Calculated properties

Calculations on cyclo[CH(SiH3)CHCHCHCH] adsorbed on Si-terminated HfSi(210) (axes b < c < a) with r2SCAN+rVV10//rev-vdW-DF2 (remark: the same calculation in rev-vdW-DF2 missed its lab check on binding energies) yield a harmonic Gibbs free energy of adsorption at 10 Pa and 200 °C of -0.66 eV, a harmonic Gibbs free energy of adsorption at 10 Pa and 300 °C of -0.37 eV and a harmonic Gibbs free energy of adsorption at 10 Pa and 400 °C of -0.08 eV.
Calculations on the reaction O-H* + O-Pd(hfac)* → (O)2Pd* + Hhfac (later ligand exchange; following O-H* + Pd(hfac)2 → O-Pd(hfac)* + Hhfac; the grafted Pd is bonded to one O and one OH of the surface) on a-SiO2 at a surface coverage of 4.1 OH/nm² (simulation box cross-sectional area: 1.45 nm2) with r2SCAN+rVV10 (remark: not checked against measurements; may be largely strain; one patch of a glass that a learned potential made) yield an E(separated products) − E(initial state) of 3.50 eV, a reaction energy with the products still adsorbed of 1.22 eV and a ΔE_des (gaseous product) of 2.28 eV.
Calculations on the gas-phase conversion of Ta(CH3O)2Cl3 to Ta(CH3O)3Cl2 via protonolysis by CH3OH with release of HCl with ωB97X-D3(BJ) yield a d(Ta-Cl) for the reacting bond of reactant 1 of 2.30 Å, a Mayer's bond order for the reacting tantalum-chlorine bond in the first-listed reactant of 1.12, a q(Ta) (Hirshfeld, reactant 1) of 0.69 e, a bond distance d(H–O) (reactant 2, reacting bond) of 0.96 Å and a MBO(H–O) for the reacting bond in the second reactant of 0.98.
With r2SCAN, we obtain for an O atom (bonded to 2 In and 2 Zn; 3.20 Å from the defect) at an O vacancy with one H 3.6 Å away (charge -1; as H on metal; the missing O was bonded to 1 In, 2 Ga and 1 Zn; the metals nearest to the vacant site are Ga at 1.3 Å, In at 1.7 Å, Zn at 2.7 Å, Ga at 3.1 Å and Zn at 3.3 Å) in amorphous 2:1:3 indium-gallium-zinc oxide (remark: not checked against measurements; a learned potential made the glass; metals trap two of the electrons, and in HSE06 such forms are almost never as stable as charge +1; without the cell's charged background, about 0.2 eV higher per unit of positive charge; with the core hole its sign may differ) an O 1s XPS binding energy shift (initial-state approximation) referenced to the mean of all O sites in the defect-free film of 0.10 eV and an O 1s BE shift (initial state only, same atom, defective minus pristine) of -0.26 eV.